Simulation summary

* BeZrSi in P6₃/mmc: r2SCAN modulus of elasticity in shear 123 GPa, elastic modulus (E) 288 GPa
* ML MoTe₂/Nb₂CS₂ interface: r2SCAN+rVV10 unrelaxed work of separation W_sep 0.338 J/m², vertical separation dz at the interface 3.46 Å, work function Φ of the contact 5.96 eV, shift of the vacuum level caused by the 2D overlayer -0.872 eV
* Al (001) on top of LiF (110): r2SCAN+rVV10 film–substrate separation 2.34 Å
* PdCoO₂ (0001) on an AlSb (111)B substrate, lattice match 2: r2SCAN+rVV10 with HSE06 band edges (remark: this method failed a lab check: a barrier's change between two metals on one substrate) Ec − EF at the interface 0.894 eV, EF − Ev at the interface 0.660 eV
* Fm-3m BaO(100) on F-43m CdTe(110): r2SCAN+rVV10 work of separation per unit area 0.466 J/m², shortest distance across the interface 2.18 Å, interface dipole -2.07 eV
* Ir (111) on top of TiN (001): r2SCAN+rVV10 contact angle (CA) 88.2 deg, film–substrate separation 2.23 Å
* CaBr₂ (110) with a MgCl₂ (0001) overlayer: r2SCAN+rVV10 with HSE06 band edges valence-band edge of the film above that of the substrate -0.800 eV, conduction-band edge of the film above that of the substrate 0.316 eV
* P-6m2 NbN(10-10) on Pnma SrSnO3(010): r2SCAN+rVV10 with HSE06 band edges (remark: this method failed a lab check: a barrier's change between two metals on one substrate) Ec − EF at the interface 1.26 eV, EF − Ev at the interface 2.32 eV
* Fm-3m Mg2Si(111) on Fd-3m Si(111): r2SCAN+rVV10 shortest distance across the interface 2.52 Å
* Ru₇Co in P-6m2: r2SCAN K0 313 GPa
* InₓGa₁₋ₓSb (x = 0.625)–AlSb heterointerface on In₀.₂₅Al₀.₇₅Sb(001): HSE06 + SOC conduction-band edge of the second layer above that of the first layer 0.711 eV, valence-band edge of the first layer above that of the second layer 0.483 eV, theoretical band gap Eg of the first layer 0.177 eV, theoretical band gap Eg of the second layer 1.37 eV
* KF (100) with a LiBr (100) overlayer: r2SCAN+rVV10 with HSE06 band edges valence-band edge of the film above that of the substrate 2.02 eV, conduction-band edge of the film above that of the substrate -0.247 eV